Computed values

compound, symmetry, system, functional, remark, result
β-Si3N4(0001) covered with NH2 (6.0 nm⁻²) and NH (6.0 nm⁻²), -, "band of the scissor of NH2 bonded to Si (5 modes per cell) at the reacting site before the step N-H* + Hf(NEtMe)4 → N-Hf(NEtMe)3* + HNEtMe, in-plane cell area of 1.5 nm²", GGA-PBEsol, such values missed their lab check in r2SCAN+rVV10, intensity-weighted band center in the harmonic approximation 1444 1/cm
H-terminated Ge(100)-(2×1) (one H per dimer atom), -, "band of the Ge-H stretch of GeH bonded to three Ge (3 modes per cell) at the reacting site before the step Ge-H* + MoO2Cl2 → Ge-MoO2Cl* + HCl, in-plane cell area of 1.3 nm²", r²SCAN+rVV10, -, "intensity-weighted band center in the harmonic approximation 2059 1/cm; fundamental frequency in the Morse oscillator model 1977 1/cm; harmonic freq. (deuterated, H → D) 1466 1/cm"
gaseous AlHF2⁻, -, "doublet, anion of: difluorohydridoaluminium", ωB97X-D3(BJ), -, "harmonic vibrational wavenumber (mode 1 of 6, in increasing order) 243 1/cm; harmonic vibrational wavenumber (mode 2 of 6, in increasing order) 592 1/cm; harmonic vibrational wavenumber (mode 3 of 6, in increasing order) 605 1/cm; harmonic vibrational wavenumber (mode 4 of 6, in increasing order) 652 1/cm; harmonic vibrational wavenumber (mode 5 of 6, in increasing order) 727 1/cm; harmonic vibrational wavenumber (mode 6 of 6, in increasing order) 1675 1/cm"
clean Si(001)-2×1, -, "band of the Ge-H stretch of GeH bonded to three Si (one mode per cell) at the reacting site after the step AsH3(g) → AsH2* + H* (at neighbouring atoms of two dimers in one row (bare Si and bare Ge)), 2.4 nm² cell", rev-vdW-DF2, the product may have lower forms, harmonic vibrational wavenumber ν̃ 1997 1/cm
"SiO2(101) (α-cristobalite, 4.9 single silanols/nm²)", -, "band of the bend of OH bonded to Si (the 2nd highest in wavenumber of 3 such; one mode per cell) at the reacting site after the step O-H* + Si(nPr)(OMe)3 → O-Si(nPr)(OMe)2* + MeOH, in-plane cell area of 1.6 nm²", GGA-PBEsol, such values missed their lab check in r2SCAN+rVV10; the product may have lower forms, harmonic vibrational wavenumber ν̃ 1025 1/cm
4H-carborundum, #186, "carbon–phosphorus complex (C_i–P_Si), 4H polytype, charge +1, Cs symmetry, local vibrational mode: the highest of 4, mainly a stretch of C-C", RPBE at r²SCAN's lattice, the ground state's spin is unsure, ω_harm 1463 1/cm
bixbyite indium sesquioxide, -, "interstitial nitrogen atom (N_i), charge +3, C2 symmetry, local vibrational mode: the 3rd highest of 3", RPBE at r²SCAN's lattice, "its lab check passed, but had no case like this", ω_harm 831 1/cm
wurtzite GaN, P63mc, "B on Ga's site next to Zn on Ga's site, charge -1, C1 symmetry, local vibrational mode: the highest of 8", HSE06 at r²SCAN's lattice, -, ω_harm 814 1/cm
2H-tungsten(IV) sulfide, #194, "interstitial hydrogen atom (H_i), 2H polytype, at the measured lattice, charge 0, Cs symmetry, local vibrational mode: the highest of 4, mainly a stretch of S-H", HSE06, "rough, as the stretch pulls hard on its neighbours", ω_harm 1965 1/cm
gaseous RhCl3, -, name: rhodium trichloride, ωB97X-D3(BJ), a ground state's spin is unsure, "harmonic vibrational wavenumber (mode 1 of 6, in increasing order) 96 1/cm; harmonic vibrational wavenumber (mode 2 of 6, in increasing order) 97 1/cm; harmonic vibrational wavenumber (mode 3 of 6, in increasing order) 103 1/cm; harmonic vibrational wavenumber (mode 4 of 6, in increasing order) 426 1/cm; harmonic vibrational wavenumber (mode 5 of 6, in increasing order) 444 1/cm; harmonic vibrational wavenumber (mode 6 of 6, in increasing order) 444 1/cm"
monoclinic HfO2, P21/c, "C on O's site next to Sr on Hf's site, charge +4, at a 3-fold site of O, C1 symmetry, local vibrational mode: the highest of 4, mainly a stretch of O-C", r²SCAN, "its lab check passed, but had no case like this", ω_harm 1490 1/cm; harmonic wavenumber ν̃ with the defect's carbon-12 atom replaced by carbon-13 1447 1/cm; harmonic LVM frequency with one ¹⁶O located 1.28 Å from the defect C replaced by ¹⁸O 1477 1/cm
monoclinic ZrO2, P21/c, "N on O's site next to N on O's site, charge +3, at a 3-fold site of O, C1 symmetry, local vibrational mode: the only one, mainly a stretch of N-N", r²SCAN, "its lab check passed, but had no case like this", ω_harm 1898 1/cm; harmonic vibrational wavenumber after double ¹⁴N → ¹⁵N substitution of the defect's two N atoms 1834 1/cm
wurtzite AlN, P63mc, "B on Al's site next to interstitial H, charge -1, Cs symmetry, local vibrational mode: the 3rd highest of 5, a bend or wag of H across its bond to B", PBEsol at r²SCAN's lattice, -, ω_harm 1418 1/cm
gaseous PO2H⁺, -, "doublet, cation of: hydridodioxophosphorus", ωB97X-D3(BJ), -, "harmonic vibrational wavenumber (mode 1 of 6, in increasing order) 300 1/cm; harmonic vibrational wavenumber (mode 2 of 6, in increasing order) 590 1/cm; harmonic vibrational wavenumber (mode 3 of 6, in increasing order) 852 1/cm; harmonic vibrational wavenumber (mode 4 of 6, in increasing order) 987 1/cm; harmonic vibrational wavenumber (mode 5 of 6, in increasing order) 1428 1/cm; harmonic vibrational wavenumber (mode 6 of 6, in increasing order) 2471 1/cm"